Simulation summary

gas-phase dissociation ZrCl(OMe)2 → Zr(OMe)2 + Cl by PBE0-D3(BJ)//ωB97X-D3(BJ) (remark: not checked against measurements; a ground state's spin is unsure) → bond dissociation energy (BDE) at 0 K 5.46 eV
WF3(NH2)(g) dissociating to WF3(g) and NH2(g) by B2GP-PLYP-D3(BJ)//ωB97X-D3(BJ) (remark: not checked against measurements; a ground state's spin is unsure) → bond dissociation energy (BDE) at 0 K 3.84 eV
the gas-phase dissociation CClBr2 → CBr2 + Cl by PBE0-D3(BJ)//ωB97X-D3(BJ) (remark: not checked against measurements) → bond dissociation energy (BDE) at 0 K 3.17 eV
gas-phase dissociation ZnMe(O2CH) → Zn(O2CH) + CH3 by r2SCAN-D4//ωB97X-D3(BJ) (remark: not checked against measurements) → bond dissociation energy (BDE) at 0 K 2.91 eV
the gas-phase dissociation Mo(CO)2(N2) → Mo(CO)2 + N2 by PBE0-D3(BJ)//ωB97X-D3(BJ) (remark: not checked against measurements; a ground state's spin is unsure) → bond dissociation energy (BDE) at 0 K 1.38 eV
gas-phase dissociation W(O)Me → WMe + O by B2GP-PLYP-D3(BJ)//ωB97X-D3(BJ) (remark: not checked against measurements) → bond dissociation energy (BDE) at 0 K 7.51 eV
Cl atom loss from gaseous IrFCl to form IrF by CCSD(T)//ωB97X-D3(BJ) (remark: not checked against measurements; includes a large, rough spin-orbit shift) → bond dissociation energy (BDE) at 0 K 4.12 eV
InH3(C2H4)(g) dissociating to InH3(g) and C2H4(g) by CCSD(T)//ωB97X-D3(BJ) (remark: not checked against measurements) → bond dissociation energy (BDE) at 0 K 0.32 eV
gas-phase dissociation CuCl(PMe3) → CuCl + PMe3 by PBE0-D3(BJ)//ωB97X-D3(BJ) (remark: not checked against measurements) → bond dissociation energy (BDE) at 0 K 2.34 eV
gas-phase dissociation GaCl2(OiPr) → GaCl(OiPr) + Cl by PBE0-D3(BJ)//ωB97X-D3(BJ) (remark: not checked against measurements) → bond dissociation energy (BDE) at 0 K 4.13 eV
the gas-phase dissociation TiCl2I → TiCl2 + I by r2SCAN-D4//ωB97X-D3(BJ) (remark: not checked against measurements) → bond dissociation energy (BDE) at 0 K 3.23 eV
gas-phase dissociation Ca(allyl)2 → Ca(allyl) + allyl by CCSD(T)//ωB97X-D3(BJ) (remark: not checked against measurements) → bond dissociation energy (BDE) at 0 K 2.57 eV
the gas-phase dissociation GeH → Ge + H by B2GP-PLYP-D3(BJ)//ωB97X-D3(BJ) (remark: not checked against measurements; an atom's spin-orbit lowering may be too small) → bond dissociation energy (BDE) at 0 K 2.74 eV
gas-phase dissociation TaF5(PMe3) → TaF5 + PMe3 by PBE0-D3(BJ)//ωB97X-D3(BJ) (remark: not checked against measurements) → bond dissociation energy (BDE) at 0 K 1.29 eV
the gas-phase dissociation InEtCl → InCl + C2H5 by CCSD(T)//ωB97X-D3(BJ) (remark: not checked against measurements) → bond dissociation energy (BDE) at 0 K 0.41 eV
I atom loss from gaseous BBr2I to form BBr2 by CCSD(T)//ωB97X-D3(BJ) (remark: not checked against measurements) → bond dissociation energy (BDE) at 0 K 3.33 eV